HfGa2-type TiAl2, Nb-on-Al substitution (next to 8 Al and 4 Ti), 1-in-16 replacement / r²SCAN+rVV10 / electronic DOS in a window of about ±0.4 eV centered on the Fermi energy: 0.472 states/eV per atom
rhombohedral MgSc3Fe8 (R3m), neutral Mg on the Sc site (next to 12 Fe, 1 Mg and 3 Sc), 36-atom simulation cell, with respect to the elemental phases / r2SCAN / E_f: 1.12 eV